Calculated properties

## ordered InP0.5Sb0.5 in No. 166
PET-OMAD-S (machine-learned potential) results
lowest zone-centre optic mode frequency (negative when imaginary): 71.93 1/cm

## Hf3As2S3 in P-62m
PET-OMat-S (machine-learned potential) results
lowest zone-centre optic mode frequency (negative when imaginary): 78.32 1/cm

## HfZrSe2Te2 in No. 12
rev-vdW-DF2 results
lowest zone-centre optic mode frequency (negative when imaginary): 57.91 1/cm

## NiClI in No. 160
LDA results
lowest zone-centre optic mode frequency (negative when imaginary): 114.6 1/cm

## Ga3NPAs in P3m1
PBE results
lowest zone-centre optic mode frequency (negative when imaginary): 60.97 1/cm

## ordered K0.6Na0.4Cl in No. 71
PET-OMat-S+D3(BJ) (machine-learned potential) results
lowest zone-centre optic mode frequency (negative when imaginary): 48.40 1/cm

## NbSiC2 in No. 156
PBE results
lowest zone-centre optic mode frequency (negative when imaginary): 84.14 1/cm

## NbV2Si6 in C222
PET-OMAD-S (machine-learned potential) results
lowest zone-centre optic mode frequency (negative when imaginary): 157.6 1/cm